formula & space group & case & functional & remark & result & lab value \\
\hline
Zn4SSeTe2 & R3m & Sb_Zn center (next to 3 S and 1 Te), 1/16 substitution & r²SCAN & - & lattice constant a 4.176 Å; lattice parameter c 40.48 Å; average nearest-neighbor distance at the 4-coordinate dopant site 2.849 Å; ΔV$_{atom}$/V$_{atom}$ 2.789 % & - \\
ceria (CeO2) & Fm-3m & - & GGA-PBEsol & - & lattice constant a 5.398 Å & a = 5.41 Å (fluorite, X-ray diffraction) \\
BSi2P & I-42d & - & r²SCAN & - & lattice constant a 4.967 Å; lattice parameter c 9.860 Å & - \\
CrPd$_{3}$Au$_{2}$ & P2/m & Pt at the Pd position (next to 6 Au, 2 Cr and 4 Pd), 1 of 12 replaced & GGA-PBEsol & - & lattice constant a 3.959 Å; lattice constant b 3.865 Å; lattice parameter c 6.267 Å; average nearest-neighbor distance at the 12-coordinate dopant site 2.792 Å; ΔV$_{atom}$/V$_{atom}$ 0.075 % & - \\
zincblende gallium mononitride & F$\bar{4}$3m & B at the Ga position, 1 of 16 replaced & r²SCAN & - & lattice constant a 4.442 Å; average nearest-neighbor distance at the 4-coordinate dopant site 1.654 Å; ΔV$_{atom}$/V$_{atom}$ -3.648 % & - \\
calcium monoaluminate (CaAl$_{2}$O$_{4}$) & P2$_{1}$/m & Na at the Ca position, 1 of 4 replaced & r²SCAN & - & lattice constant a 5.550 Å; lattice constant b 3.734 Å; lattice parameter c 7.117 Å; average nearest-neighbor distance at the 7-coordinate dopant site 2.479 Å; ΔV$_{atom}$/V$_{atom}$ 0.074 % & - \\
CdHg$_{2}$STe$_{2}$ & Imm2 & Au at the Hg position (next to 4 Te), 1 of 10 replaced & r²SCAN & - & lattice constant a 4.427 Å; lattice constant b 4.496 Å; lattice parameter c 19.05 Å; average nearest-neighbor distance at the 4-coordinate dopant site 2.704 Å; ΔV$_{atom}$/V$_{atom}$ -1.138 % & - \\
LaRu$_{2}$Ga$_{3}$ & P6/mmm & Zn at the Ga position, 1 of 18 replaced & r²SCAN & - & lattice constant a 5.509 Å; lattice parameter c 4.070 Å; average nearest-neighbor distance at the 8-coordinate dopant site 2.677 Å; ΔV$_{atom}$/V$_{atom}$ -0.192 % & - \\
KMnCO3F & P-6c2 & - & HSE & not the ground state & lattice constant a 5.161 Å; lattice parameter c 8.482 Å & - \\
KNaPb$_{2}$Br$_{6}$ & R3 & - & r²SCAN & - & lattice constant a 7.790 Å; lattice parameter c 20.60 Å & - \\
YRh4Ga6 & P-6m2 & Cu substituting for Rh (9-fold site), 1 in 12 & r²SCAN & - & lattice constant a 7.346 Å; lattice parameter c 3.780 Å; average nearest-neighbor distance at the 9-coordinate dopant site 2.584 Å; ΔV$_{atom}$/V$_{atom}$ -0.365 % & - \\
VPt$_{3}$S$_{3}$Se$_{5}$ & Cm & N at the S position (site 1 of 3), 16.7% N doping & rVV10 & - & lattice constant a 12.73 Å; lattice constant b 3.613 Å; lattice parameter c 12.70 Å; average nearest-neighbor distance at the 3-coordinate dopant site 2.166 Å; ΔV$_{atom}$/V$_{atom}$ -1.931 % & - \\
Sc3CuZn3Si2 & P-62m & - & r²SCAN & - & lattice constant a 6.447 Å; lattice parameter c 4.055 Å; density 5.128 g/cm³; average nearest-neighbor distance 2.583 Å; mean nearest-neighbour (NN) distance of zinc for a coordination number of 12 2.823 Å & - \\
Zr6N & C2/m & P substituting for N, 1 in 4 & r²SCAN & - & lattice constant a 5.701 Å; lattice constant b 9.901 Å; lattice parameter c 5.292 Å; average nearest-neighbor distance at the 6-coordinate dopant site 2.481 Å; ΔV$_{atom}$/V$_{atom}$ 3.036 % & - \\
Au$_{2}$Sb & P6$_{3}$/mmc & - & r²SCAN & - & lattice constant a 4.125 Å; lattice parameter c 8.921 Å; density 13.03 g/cm³; average nearest-neighbor distance 2.791 Å; smallest interatomic separation 2.773 Å & - \\
Rh5InAl4 & P4/mmm & Zn substituting for Al (site 1 of 2), 1 in 16 & r²SCAN & - & lattice constant a 2.974 Å; lattice parameter c 15.68 Å; average nearest-neighbor distance at the 8-coordinate dopant site 2.590 Å; ΔV$_{atom}$/V$_{atom}$ -0.056 % & - \\
Sc$_{3}$CoIn$_{2}$ & P4/mmm & - & r²SCAN & - & lattice constant a 3.281 Å; lattice parameter c 11.25 Å; density 5.806 g/cm³; average nearest-neighbor distance 2.931 Å; smallest interatomic separation 2.758 Å & - \\
CdIn$_{2}$GeN$_{4}$ & I$\bar{4}$2m & - & r²SCAN & - & lattice constant a 4.979 Å; lattice parameter c 9.283 Å; density 6.794 g/cm³; average nearest-neighbor distance 1.995 Å; mean nearest-neighbour (NN) distance of indium for a coordination number of 4 2.157 Å & - \\
AuCuIn2Te4 & I-42m & Zn substituting for In, 1 in 8 & r²SCAN & - & lattice constant a 6.328 Å; lattice parameter c 12.49 Å; average nearest-neighbor distance at the 4-coordinate dopant site 2.669 Å; ΔV$_{atom}$/V$_{atom}$ -1.942 % & - \\
WMo4N5 & P-6m2 & - & r²SCAN & - & lattice constant a 2.859 Å; lattice parameter c 14.28 Å & - \\
CeOsSi3 & I4mm & - & r²SCAN & - & lattice constant a 4.194 Å; lattice parameter c 9.980 Å; density 7.843 g/cm³; average nearest-neighbor distance 2.489 Å; smallest interatomic separation 2.334 Å & - \\
CsKZnSn & Amm2 & Rb at the K position, 1 of 8 replaced & r²SCAN & - & lattice constant a 6.786 Å; lattice constant b 11.58 Å; lattice parameter c 8.272 Å; average nearest-neighbor distance at the 15-coordinate dopant site 4.174 Å; ΔV$_{atom}$/V$_{atom}$ 0.453 % & - \\
W$_{2}$TiMoS$_{8}$ & Pmm2 & - & r2SCAN+rVV10 & - & lattice constant a 3.200 Å; lattice constant b 12.28 Å; lattice parameter c 5.588 Å; density 5.805 g/cm³; average nearest-neighbor distance 2.404 Å; mean nearest-neighbour (NN) distance of titanium for a coordination number of 6 2.421 Å & - \\
Sn2GeSi2 & C2/m & - & GGA-PBEsol & - & lattice constant a 7.210 Å; lattice constant b 4.163 Å; lattice parameter c 17.45 Å & - \\
Pd$_{3}$Se$_{8}$ & R$\bar{3}$ & Ni at the Pd position, 1 of 9 replaced & r²SCAN & - & lattice constant a 8.852 Å; lattice parameter c 10.38 Å; average nearest-neighbor distance at the 6-coordinate dopant site 2.478 Å; ΔV$_{atom}$/V$_{atom}$ -1.422 % & - \\
Ca$_{2}$AgZn$_{3}$Sn$_{4}$ & C222 & Pb at the Sn position (site 2 of 3), 1 of 12 replaced & r²SCAN & - & lattice constant a 6.392 Å; lattice constant b 6.425 Å; lattice parameter c 11.57 Å; average nearest-neighbor distance at the 4-coordinate dopant site 2.858 Å; ΔV$_{atom}$/V$_{atom}$ 0.753 % & - \\
HgZnS2 & P-4m2 & In substituting for Hg, 1 in 8 & r²SCAN & - & lattice constant a 3.983 Å; lattice parameter c 5.756 Å; average nearest-neighbor distance at the 4-coordinate dopant site 2.504 Å; ΔV$_{atom}$/V$_{atom}$ 1.191 % & - \\
BaSrMnO$_{4}$ & I4mm & - & r²SCAN & - & lattice constant a 3.855 Å; lattice parameter c 12.92 Å & - \\
CeIr$_{2}$Sn$_{2}$ & Cmme & - & GGA-PBEsol & - & lattice constant a 6.201 Å; lattice constant b 6.209 Å; lattice parameter c 10.89 Å & - \\
Cu2Al2SSe3 & C2 & - & r²SCAN & - & lattice constant a 12.18 Å; lattice constant b 5.519 Å; lattice parameter c 5.516 Å & - \\
monoclinic indium digermanate & - & Li at the In position, 1 of 6 replaced & GGA-PBEsol & - & lattice constant a 6.549 Å; lattice constant b 8.961 Å; lattice parameter c 4.973 Å; average nearest-neighbor distance at the 6-coordinate dopant site 2.192 Å; ΔV$_{atom}$/V$_{atom}$ -0.347 % & - \\
ZrIr$_{2}$Co & C2/m & - & r²SCAN & - & lattice constant a 5.511 Å; lattice constant b 5.512 Å; lattice parameter c 3.847 Å; density 15.19 g/cm³; average nearest-neighbor distance 2.738 Å; mean nearest-neighbour (NN) distance of zirconium for a coordination number of 12 2.744 Å & - \\